According to DFT-r2SCAN, an orthorhombic Th<sub>3</sub>Tl<sub>5</sub>(001) slab (Cmcm) (ThTl<sub>3</sub> termination above Tl) has a work function of 3.84 eV. According to r2SCAN+rVV10, a monoclinic GeAsTe<sub>3</sub>(100) slab (P2<sub>1</sub>/m) (Te termination above As) has a work function of 5.10 eV. According to DFT-r2SCAN, an orthorhombic WMoFeB<sub>2</sub>(112) slab (Imm2) (B termination above Mo) has a work function of 4.86 eV. According to DFT-r2SCAN, an orthorhombic Zr<sub>6</sub>GaC<sub>4</sub>(021) slab (Cmcm) (Zr termination above C, Zr, ZrC, Zr, Zr and ZrC) has a work function of 3.34 eV. According to DFT-r2SCAN, the (011) surface of Ba2Cu3O5 (Immm) (ending in Ba over O) has a work function of 1.59 eV. At the DFT-r2SCAN level, an orthorhombic Hf<sub>2</sub>ZrN(110) slab (Cmmm) (Hf termination above N) shows a work function of 3.49 eV. At the r2SCAN+rVV10 level, the (210) surface of BiSbTe (Pnma) (ending in Te over Bi, Sb and Te) shows a work function of 3.82 eV. At the DFT-r2SCAN level, the (101) surface of SrHg2 (Imma) (ending in 2 Hg over Sr) shows a work function of 3.83 eV. According to DFT-r2SCAN, an alpha-pentatantalum trisilicide(101) slab (Ta termination above Si) has a work function of 4.07 eV. According to DFT-r2SCAN, a monoclinic MgVN<sub>2</sub>(10-1) slab (P2/c) (MgVN<sub>2</sub> termination above MgVN<sub>2</sub>) has a work function of 3.28 eV. At the DFT-r2SCAN level, the (001) surface of CaGe (Cmcm) (ending in CaGe over CaGe) shows a work function of 3.27 eV. According to DFT-r2SCAN, an orthorhombic Mg<sub>5</sub>Pd<sub>6</sub>Si(001) slab (Cmmm) (half a layer of Mg termination above 3 Pd) has a work function of 3.10 eV. At the DFT-r2SCAN level, an orthorhombic Mo<sub>3</sub>Cr<sub>2</sub>MnB<sub>4</sub>(113) slab (Amm2) (MoB termination above B) shows a work function of 4.50 eV. At the DFT-r2SCAN level, a tetragonal Y<sub>5</sub>Ni<sub>2</sub>Bi(110) slab (I4/mcm) (half a layer of Y termination above Ni) shows a work function of 3.28 eV. According to DFT-r2SCAN, a FeSi-type PtGa(100) slab (PtGa termination above PtGa) has a work function of 4.62 eV. According to DFT-r2SCAN, an orthorhombic La<sub>2</sub>Ir<sub>3</sub>Sb<sub>4</sub>(100) slab (Pnma) (half a layer of La termination above Sb) has a work function of 3.12 eV. According to DFT-r2SCAN, the (001) surface of D022 TiAl3 (I4/mmm) (ending in TiAl over 2 Al) has a work function of 4.27 eV. According to DFT-r2SCAN, the (0001) surface of HoGa2 (P6/mmm) (ending in 2 Ga over Ho) has a work function of 4.32 eV. At the DFT-r2SCAN level, a cubic Hf<sub>4</sub>CN<sub>3</sub>(210) slab (Pm-3m) (Hf<sub>2</sub>CN termination above Hf<sub>2</sub>N<sub>2</sub>) shows a work function of 2.84 eV. According to DFT-r2SCAN, a hexagonal Sc<sub>3</sub>Ru<sub>3</sub>Ge<sub>2</sub>B(10-10) slab (P-62m) (Sc termination above Ge) has a work function of 4.01 eV. According to DFT-r2SCAN, a tetragonal BaPd<sub>2</sub>Sb<sub>2</sub>(001) slab (P4/nmm) (Ba termination above Sb) has a work function of 1.64 eV. At the DFT-r2SCAN level, a hexagonal Y<sub>10</sub>Sn<sub>3</sub>Sb<sub>3</sub>(10-11) slab (P-62m) (half a layer of YSn termination above Y) shows a work function of 3.13 eV. At the DFT-r2SCAN level, a tetragonal TaNb<sub>2</sub>Ir(101) slab (P4<sub>2</sub>/mmc) (half a layer of Nb termination above TaNb) shows a work function of 4.01 eV. According to DFT-r2SCAN, a tetragonal DyCoC(100) slab (P4<sub>2</sub>/mmc) (Dy<sub>2</sub>C termination above Co<sub>2</sub>C) has a work function of 3.41 eV. At the DFT-r2SCAN level, an orthorhombic TaNb<sub>11</sub>(100) slab (Immm) (TaNb<sub>11</sub> termination above TaNb<sub>11</sub>) shows a work function of 4.58 eV. At the DFT-r2SCAN level, the (103) surface of SrRuIrAs2 (I-4m2) (ending in Ru over As) shows a work function of 3.88 eV. According to DFT-r2SCAN, a monoclinic Ti<sub>5</sub>VC<sub>3</sub>(110) slab (C2/m) (Ti termination above Ti and 2 C) has a work function of 3.46 eV. According to DFT-r2SCAN, an orthorhombic TiGeSi(001) slab (Fdd2) (Ge termination above Ti) has a work function of 4.65 eV. According to DFT-r2SCAN, a tetragonal LaFe<sub>2</sub>Si<sub>2</sub>(101) slab (I4/mmm) (Si termination above Fe) has a work function of 4.64 eV. At the DFT-r2SCAN level, a tetragonal Sr<sub>2</sub>Mn<sub>3</sub>As<sub>2</sub>O<sub>2</sub>(001) slab (I4/mmm) (As termination above 2 Mn) shows a work function of 5.53 eV. According to DFT-r2SCAN, a hexagonal Sc<sub>5</sub>Ge<sub>3</sub>(0001) slab (P6<sub>3</sub>/mcm) (Sc<sub>3</sub>Ge<sub>3</sub> termination above 2 Sc) has a work function of 4.16 eV. At the DFT-r2SCAN level, a monoclinic La<sub>6</sub>Ir<sub>3</sub>Au<sub>2</sub>(131) slab (C2/m) (3 La termination above Ir<sub>3</sub>Au<sub>2</sub>) shows a work function of 3.01 eV.